## monoclinic HfO$_{2}$, vacancy–vacancy defect pair (Va$_{O}$–Va$_{O}$), first O site 4-coordinate by Hf, mean 2.20 Å, second O site 4-coordinate by Hf, mean 2.20 Å, spin-only moments 0 μB (charge -2) and 1 μB (charge -3)
HISS results
remark: the spin is unsure; a lower electronic state was found; such barriers missed their lab check, and real ones can be far lower
classical capture barrier from the configuration-coordinate curves (electron capture at charge -2): 0.06 eV
Marcus capture barrier (electron capture at charge -2): 0.06 eV

## wurtzite AlN (space group P63mc), Mn on Al's site, net spin 4 μB at charge 0 and 5 μB at charge -1
HISS results
remark: from an extrapolated curve; such barriers missed their lab check, and real ones can be far lower
classical capture barrier from the configuration-coordinate curves (hole capture at charge -1): 1.05 eV

## monoclinic Ga$_{2}$O$_{3}$, substitutional Se impurity at the O site (Se$_{O}$), 3-coordinate O site, mean O–Ga bond length 1.91 Å, spin-only moments 1 μB (charge +1) and 0 μB (charge 0)
HSE results
remark: one charge is never the lowest (negative U); such barriers missed their lab check, and real ones can be far lower
classical capture barrier from the configuration-coordinate curves (electron capture at charge +1): 0.52 eV
Marcus capture barrier (electron capture at charge +1): 0.74 eV

## theta-Al$_{2}$O$_{3}$ (space group C2/m), substitutional N impurity at the O site (N$_{O}$), 3-coordinate O site, mean O–Al bond length 1.79 Å, spin-only moments 0 μB (charge +1) and 1 μB (charge 0)
DD-r²SCAN results
remark: a lower electronic state was found; such barriers missed their lab check, and real ones can be far lower
classical capture barrier from the configuration-coordinate curves (hole capture at charge 0): 0.01 eV

## 4H-SiC, S–N defect pair (S$_{C}$–N$_{i}$), C(h) site, total magnetization 1 μ_B (q = 0) and 0 μ_B (q = -1), metastable structure at q = -1
r²SCAN results
remark: one charge is never the lowest (negative U); one charge would lose its carrier to a band; such barriers missed their lab check, and real ones can be far lower
classical capture barrier from the configuration-coordinate curves (electron capture at charge 0): 0.11 eV
Marcus capture barrier (electron capture at charge 0): 0.11 eV